Computed values

According to r2SCAN meta-GGA, H on N's site in wurtzite GaN [P63mc] has a nearest-neighbor H-Ga distance (charge state +2) of 2.06 angstrom, an off-center distance of the H dopant, charge state +2 of 0.07 angstrom, a nearest-neighbor H-Ga distance (charge state 0) of 1.63 angstrom and an off-center distance of the H dopant, charge state 0 of 1.20 angstrom. At the r²SCAN-D4//ωB97X-D3(BJ) level, the reaction Ru(O$_{2}$CH)(g) → Ru(g) + O$_{2}$CH(g) (remark: not checked against measurements; an atom's spin-orbit lowering may be too small) shows a 0 K bond dissociation energy of 3.49 eV. At the r²SCAN on HSE06 geometries level, platinum on a lattice site complexed with a fluorine interstitial defect ($\mathrm{Pt_{Si}}$–$\mathrm{F_{i}}$) in silicon-I (charge 0, spin 1/2, about Cs symmetry, nucleus: Pt with 4 Si at 2.25 to 2.35 Å, part of the defect and with the most spin) (remark: transition-metal guests' couplings missed their lab check; sensitive to the k-mesh; the orbital term is left out, and may be large; in a test radical the isotropic part was over 25% off the all-electron value) shows an axial component (A$_{∥}$ − A$_{iso}$)/2 of the ¹⁹⁵Pt hyperfine tensor of 262 MHz. At the harmonic transition-state theory on rev-vdW-DF2 level, Ru(PF$_{3}$)$_{2}$* dissociation to Ru(PF$_{3}$)* + PF$_{3}$* over the Ru/Si-terminated CsCl-type RuSi(110) slab (remark: this method missed its lab check on barriers; an earlier saddle may be higher) shows a 200 °C forward rate constant, log10(k/s⁻¹) of -0.7, a 300 °C forward rate constant, log10(k/s⁻¹) of 1.7, a 400 °C forward rate constant, log10(k/s⁻¹) of 3.3 and a log10 of the reverse rate coefficient in s⁻¹ per surface site at 300 °C, for unit coverages of the reacting species of 4.2. At the r²SCAN+rVV10 level, the etch step *Al + *OH + HF(g) → *Al-F + H2O(g) (HF turning OH into H2O) on α-Al$_{2}$O$_{3}$(0001) (hydroxylated, 15.3 μ-OH nm⁻²) (1.37 nm² surface cell) shows a r(Al-F) at the TS, bond formed of 2.63 angstrom, a r(O-H) at the TS, bond formed of 1.00 angstrom, an interatomic F-H distance in the activated complex (bond cleaved by the reaction) of 1.50 angstrom, an O-Al interatomic distance at the saddle point, shorter of two bonds the reaction breaks of 3.86 angstrom, an O-Al interatomic distance at the saddle point, longer of two bonds the reaction breaks of 4.27 angstrom and a lower limit of the imaginary vibrational frequency at the transition state of 115 cm^-1. At the r²SCAN + defect scattering theory level, interstitial H in TiSi [Pnma] (remark: not checked against measurements; only the initial slope, as a whole at.% may add far less; may not be converged with the cell's size) shows an orientationally averaged specific residual resistivity (dilute limit) of 4.99 μΩ cm per at.%, a Δρ$_{0}$,a/c in the dilute limit of 5.24 μΩ cm per at.%, a dilute-limit defect resistivity per at.% for current along b of 4.82 μΩ cm per at.% and a specific residual resistivity along the c axis (dilute limit) of 4.91 μΩ cm per at.%. At the rev-vdW-DF2 level, Al-terminated γ-TiAl(110) with one Ti atom replaced by Br at a depth of 4.2 Å (indices in the basis of the four-atom cell's lattice vectors) (remark: this method missed its lab check on pure metals) shows a ΔE for host + HBr(g) → host with Br replacing one Ti + ½ H$_{2}$(g) + Ti(s) of 2.18 eV. At the ωB97X-D3(BJ) level, gaseous HNO3⁻ (doublet, much stretched, anion of: nitric acid) shows a Hirshfeld charge of the nitrogen atom of 0.05 e and a Hirshfeld ρ$_{s}$(N) of 0.29. At the rev-vdW-DF2//r²SCAN+rVV10 level, O-adsorbed Pt(111) (θ = 11.2 O/nm², initially adsorbate-free surface) (0.80 nm² surface cell) (remark: a rebuilt layer, which a real surface needn't reach; r2SCAN+rVV10 missed its lab check on level shifts; r2SCAN+rVV10's magnetism here may be an artefact) shows a work function (WF) of 6.47 eV and a ΔΦ relative to the unmodified surface of 0.54 eV. At the B2GP-PLYP-D3(BJ)//ωB97X-D3(BJ) level, the gas-phase dissociative electron attachment e⁻ + Ga(acac)3 → Ga(acac)2 + acac⁻ (acac: acetylacetonato) (remark: not checked against measurements) shows a thermodynamic threshold (T = 0 K) of 1.63 eV. According to r²SCAN+rVV10, a free-standing (100) film of 7 cation layers cut from tetragonal (P42/nmc) ZrO2 (indexed on a 3.6 × 3.6 × 5.2 Å cell, bare) (remark: not checked against measurements) has a γ$_{surf}$ (mean of both faces) of 1.74 J/m², an E$_{rel}$ (reference: bulk monoclinic P21/c) of 640.9 meV per cation, an E$_{rel}$ of the parent crystal (reference: bulk monoclinic P21/c) of 60.9 meV per cation and a size of the vacuum-level shift from one face to the other of 0.01 eV. At the rev-vdW-DF2 level, one Ag atom filling a single Pt vacancy 4.0 Å beneath the Si-terminated (011) facet of PtSi (lattice parameters b < a < c) shows a height of the silver atom over the uppermost atoms of the pristine surface of -3.84 angstrom, an Ag off-centering distance of 0.15 angstrom, a nearest-neighbor Ag–Si distance of 2.50 angstrom, a nearest-neighbor Ag–Pt distance of 2.81 angstrom, an Ag Bader charge of -0.17 e and a greatest distance moved by a host atom of 0.09 angstrom. According to PBE0-D3(BJ), gaseous Si(NiPr2)(OMe)3 has a dipole moment of 0.88 D, an orbital energy of the HOMO of -6.26 eV, a calculated HOMO–LUMO gap of 6.07 eV, a zero point energy of 853.0 kJ/mol, a standard-state entropy at 298 K of 606 J/(mol K) and a harmonic frequency of the mode with the highest IR intensity of 1143 cm^-1. According to optB88-vdW//rev-vdW-DF2, the reaction BHN(C(CH3)(NCH3))(CH3)* → BN(C(CH3)(NCH3))(CH3)* + H* on Cu(111) (remark: the same calculation in rev-vdW-DF2 missed its lab check) has an activation barrier relative to the adsorbed reactant of 0.39 eV. According to scalar-relativistic r²SCAN, the isolated neutral Xe–Ta diatomic system (classical trajectories on the repulsive branch of the lowest potential curve found, Ta impinging on stationary Xe, laboratory impact energy) (remark: not checked against measurements) has a nuclear contribution to the stopping cross section at 238 eV of 696 eV Å², a nuclear contribution to the stopping cross section at 713 eV of 1320 eV Å², a nuclear contribution to the stopping cross section at 2378 eV of 2470 eV Å² and a nuclear contribution to the stopping cross section at 7135 eV of 4160 eV Å². According to r²SCAN+rVV10, ZrO$_{2}$:Gd (Pca2₁, 6.25% cation-site substitution, 1.56% of O sites vacant for charge balance) ((111)-oriented film, ε = +1% (biaxial), one Zr$_{30}$Gd$_{2}$O$_{63}$ special quasirandom structure, monodomain, x1 along the long cell axis, x3 along P referenced to fluorite) (remark: not checked against measurements) has an elastic constant C$_{11}$ of 327 GPa, an elastic constant C$_{22}$ of 371 GPa, an elastic constant C$_{33}$ of 376 GPa, an elastic constant C$_{23}$ of 126 GPa, an elastic constant C$_{13}$ of 101 GPa and an elastic constant C$_{12}$ of 131 GPa.